First-principles data

Within DFT (r2SCAN), tetragonal Ru2MnSn [No. 123] is found to have a magnetic moment per atom of 0.00 μB per atom.

Within DFT (r2SCAN), tetragonal MnAu4Zn3 [No. 123] is found to have a magnetic moment per atom of 0.54 μB per atom.

Within DFT (r2SCAN), tetragonal Li2CaLaF8 [No. 82] is found to have a magnetic moment per atom of 0.08 μB per atom.

Ti8SnBi2 [C2/m] was studied in DFT (r2SCAN), where its magnetic moment per atom equals 0.00 μB per atom.

MoNi12Ga3 [P4/mmm] was studied in DFT (r2SCAN), where its magnetic moment per atom equals 0.08 μB per atom.

Within r²SCAN+U, RbCo(SO4)2 [P-1] is found to have a magnetic moment per atom of 0.00 μB per atom.

tetragonal Ra2VSi2O8 [No. 100] was studied in r²SCAN+U, where its magnetic moment per atom equals 0.00 μB per atom.

Within DFT (r2SCAN), orthorhombic V5Co [No. 65] is found to have a magnetic moment per atom of 0.04 μB per atom.

La6Fe2In [Immm] was studied in DFT (r2SCAN), where its magnetic moment per atom equals 0.04 μB per atom.

FeNi4Zn5 [P4/mmm] was studied in DFT (r2SCAN), where its magnetic moment per atom equals 0.00 μB per atom.

Within r²SCAN+U, MgMnTi2O6 [R3] is found to have a magnetic moment per atom of 0.00 μB per atom.

Within r²SCAN+rVV10, tetragonal LaZrSb [No. 139] is found to have a magnetic moment per atom of 0.00 μB per atom.

Within DFT (r2SCAN), monoclinic KNpTiO5 [No. 15] is found to have a magnetic moment per atom of 0.25 μB per atom.

Within r²SCAN+U, monoclinic Ag2CuNiF6 [No. 14] is found to have a magnetic moment per atom of 0.00 μB per atom.

Within DFT (r2SCAN), tetragonal Mn2FeCuN [No. 123] is found to have a magnetic moment per atom of 1.93 μB per atom.

Within r²SCAN+rVV10, rhombohedral Y7PtBr12 [No. 148] is found to have a magnetic moment per atom of 0.05 μB per atom.

Rb2AgCrCl6 [Fm-3m] was studied in r²SCAN+U+rVV10, where its magnetic moment per atom equals 0.00 μB per atom.

Within DFT (r2SCAN), La4Pt [I4/m] is found to have a magnetic moment per atom of 0.00 μB per atom.

orthorhombic Co6CuGa5 [No. 71] was studied in DFT (r2SCAN), where its magnetic moment per atom equals 0.00 μB per atom.

La4SnSi [P21/m] was studied in DFT (r2SCAN), where its magnetic moment per atom equals 0.03 μB per atom.

orthorhombic Y3P2 [No. 62] was studied in DFT (r2SCAN), where its magnetic moment per atom equals 0.00 μB per atom.

monoclinic Ba3MnMo2O9 [No. 5] was studied in r²SCAN+U, where its magnetic moment per atom equals 0.20 μB per atom.

Within DFT (r2SCAN), monoclinic YFeAl4 [No. 11] is found to have a magnetic moment per atom of 0.00 μB per atom.

hexagonal LaPuH2I4 [No. 187] was studied in r²SCAN+rVV10, where its magnetic moment per atom equals 0.62 μB per atom.